First-principles data

Calculations on interstitial Mg in Sr2Zr7O16 in R-3 with r²SCAN, against HSE06's band edges yield a donor level below the CBM of 1.19 eV and a deepest defect level measured from the nearest band edge of 1.19 eV.
Calculations on Tl2(IO3)3 in No. 2 with DFT-r2SCAN yield a total magnetic moment per atom of 0.00 μB/atom.
Calculations on langasite-type Ba3Ga3NbSi2O14 with DFT-r2SCAN yield a crystal density of 5.02 g/cc, a decomposition energy (negative if stable) of -14 meV atom⁻¹ and a cohesive energy of the solid of 5.90 eV atom⁻¹.
Calculations on Sc2Ti4O9 in No. 165 with DFT-r2SCAN (remark: the magnetic order is undecided) yield a total magnetic moment per atom of 0.14 μB/atom.
With DFT-r2SCAN, we obtain for Hf2Sn in I4/mcm a crystal density of 11.92 g/cc, a cohesive energy of the solid of 5.66 eV atom⁻¹ and a DOS at EF of 0.36 per eV per atom.
With DFT-HSE06, we obtain for Ca3Mo2O7 in No. 36 a total magnetic moment per atom of 0.00 μB/atom.
With r²SCAN+rVV10, we obtain for GaSbTe2 in No. 160 a shear elastic modulus of 11 GPa and a Young modulus of 28 GPa.
With a hydrogen-like model (on r²SCAN+rVV10's band mass), we obtain for Se on As's site in CuAu-ordered Ga2SbAs in P-4m2 (remark: a hydrogen-like estimate) a donor ionisation energy EC − ED calculated with HSE06 of 0.00 eV and a HSE06 energy separation between the deepest defect level and the nearest band edge of 0.00 eV.